Formula & System & Theory & Remark & Result \\
\hline
clean Si(001)-(2×1) surface & band of the rock of CH3 bonded to Si (mixed with the wag of SiH2 bonded to C and Ge; 2 modes per cell) at the reacting site after the step SiH3CH3(g) → SiH2CH3* + H* (at neighbouring atoms of two dimers in one row (bare Ge and bare Ge)), 2.4 nm² cell & r2SCAN+rVV10 & the product may have lower forms & intensity-weighted mean harmonic frequency 855 cm^-1; ν̃_harm with H replaced by ²H 668 cm^-1 \\
α-cristobalite SiO2(101) with 4.9 Si-CH3 per nm² & band of the umbrella of CH3 bonded to Si (mixed with the Si-C stretch of CH3 bonded to Si; 8 modes per cell), 1.6 nm² cell & rev-vdW-DF2 & such values missed their lab check in r2SCAN+rVV10 & intensity-weighted mean harmonic frequency 1251 cm^-1 \\